DFT results

formula	symmetry	theory	result	lab value
LaTl₂Cl₅	Pnma	r2SCAN+rVV10	density 5.33 g/cm3; energy relative to competing phases -7 meV per atom; cohesive energy of the solid 4.00 eV per atom	LaTl2Cl5 (Pnma): density 5.16 g/cm³ (single crystal, Ce-doped)
Bi₃SbS₆	P2₁/m	r2SCAN+rVV10	density 6.15 g/cm3; cohesive energy of the solid 3.29 eV per atom	-